First-principles data

| Formula | Symmetry | Theory | Remark | Result |
|---|---|---|---|---|
| WRe₂Os₂ | R3̄m, #166 | DFT-r2SCAN | - | cell volume per atom 14.7 Å3/atom |
| Y₃Rh₂ | R3̄, #148 | r2SCAN+rVV10 | - | magnetization M 0.00 μB per atom |
| NaCuTe | P4/nmm, #129 | DFT-HSE06 | - | theoretical band gap 1.74 eV |
| Hg₂BeF₆ | C2/c, #15 | r2SCAN+rVV10 | - | cell volume per atom 11.9 Å3/atom |
| ballistically displaced Zn in GaN subjected to −1% strain | - | PBEsol Born-Oppenheimer dynamics with relativistic knock-on kinematics | - | knock-on threshold electron energy 328 keV |
| KBe2F5 | P321 | DFT-r2SCAN | - | magnetization M 0.00 μB per atom |
| 0.92-micron-thick GaP with 1E15/cm³ doping | - | VASP (mBJ) | an upper limit | tunneling current density at breakdown (log10) -20 A/cm² |
| magnetoplumbite-type CaAl₁₂O₁₉ | - | DFT-r2SCAN | - | magnetization M 0.00 μB per atom |
| crystal of GaP with beryllium doping of 10^17.7 per cm³, thermally annealed at 500 °C following 700 °C growth at anion share 0.45 under hydrogen at 10^−2 bar | - | VASP (PBEsol with hybrid band edges) | - | log₁₀(p/cm⁻³) 17.64; acceptor ionization energy 0.0392 eV; dopant chemical potential relative to saturation -0.441 eV |
| NaMoO2(PO4) | Fddd | DFT-r2SCAN | - | stabilisation energy of the self-trapped hole relative to the delocalised hole 1.06 eV; depth of the hole polaron level 2.59 eV |
| EuNbF₆ | P1̄, #2 | DFT-r2SCAN | the magnetic order is undecided | maximum magnetic moment on an individual atom 6.72 Bohr magnetons; net magnetization 0.89 T; min(E_non-FM) − EFM 4 meV per magnetic atom |
| Lu₆WO₁₂ | R3̄, #148 | DFT-r2SCAN | - | E_f -3.60 eV atom⁻¹ |